Calculated properties

- orthorhombic CdZnGeO$_{4}$ [Pmma, no. 51]: GGA-PBEsol CBM effective mass 0.17 m_e
- Al2AsPO8 [I-4]: GGA-PBEsol CBM effective mass 0.71 m_e
- monoclinic Al$_{2}$Ga$_{4}$P$_{3}$As$_{3}$ [Cm, no. 8]: DFT-LDA CBM effective mass 0.15 m_e
- Sn2Ge2SSe3 [Pm]: rev-vdW-DF2 CBM effective mass 0.22 m_e
- rhombohedral SnHfO$_{3}$ [R-3, no. 148], 2D sheet, 1-layer: rev-vdW-DF2 (remark: doubtful) CBM effective mass 1.35 m_e
- triclinic Ge$_{2}$HfSiN$_{4}$O$_{2}$ [P1, no. 1]: GGA-PBE CBM effective mass 0.44 m_e
- monoclinic HfGe$_{2}$Si$_{3}$N$_{8}$ [Cm, no. 8]: DFT-LDA CBM effective mass 0.38 m_e
- trigonal InGaSeTe [P3m1, no. 156]: PBE+D3(BJ) (remark: doubtful: the gap is so narrow that the bands may be inverted) CBM effective mass 0.06 m_e